{"formula": "Ge2SeTe", "case": "sheet, +0.5% biaxial strain in its plane", "xc": "HSE06@PBE", "EA [eV]": 3.4}
{"formula": "InSbSTe2", "case": "nanosheet, lattice fixed to that of BiSbSTe2", "xc": "HSEsol", "remark": "doubtful", "EA [eV]": 5.4}
{"formula": "SbNbC2", "case": "nanosheet, uniaxial ΔL/L0 = -2.4% along the in-plane direction orthogonal to a shortest lattice vector", "xc": "HSE06@PBE", "remark": "doubtful", "EA [eV]": 4.8}
{"formula": "TiSnTeSSe2", "case": "nanosheet, in-plane εxx = εyy = +2%", "xc": "DFT-PBE", "EA [eV]": 5.5}